Calculated properties

Crystal & Space group & Case & experiment & Theory & Result \\
\hline
Pt2Sc3 & P-3m1 & - & - & MS-B86bl & formation energy per atom -1.1 eV/atom \\
Au2N2C2SO & Pm & +3% (001) biaxial strain, out-of-plane dimension fixed & - & PET-OMat-S+D3(BJ) (machine-learned potential) & strain energy 2.816 meV per atom; average in-plane normal stress (+ tensile, − compressive) 0.766 GPa \\
Ta2CaO6 & P-31m & - & Ta2CaO6 (phase not stated): static permittivity = 21.2 (ceramic, microwave frequency) & GGA-PBEsol & ε_s 20 \\
Fe3MoSi2 & P4/mmm & uniaxial strain ∥ [001]: +0.8% & - & LDA (VWN) & DOS within ~0.2 eV of E_F 0.611 states/eV per atom \\
TiNbMoPt & F-43m & on the lattice of TiNbMoCo & - & GGA-PBEsol & lowest zone-center optical phonon frequency (negative if imaginary) 183.4 1/cm \\
LiH & R3m & - & LiH (Fm-3m): static permittivity = 12.9 (298 K, 7Li isotope) & r²SCAN & ε_s 13 \\
Hg2Cd3Se3Te2 & Cm & - & - & Stillinger-Weber (force field) & Debye characteristic temperature from elastic data 191.6 K \\
ordered Hf0.5Zr0.5O2 & Pmn21 & uniaxial strain ∥ [100]: +1.5% & - & r²SCAN & lattice parameter a 3.383 Å; b-axis lattice constant 5.538 Å; lattice parameter c 6.461 Å; D_calc 9.154 g cm⁻³; mean nearest-neighbour distance 2.134 Å; minimum first-shell distance around Hf 2.120 Å \\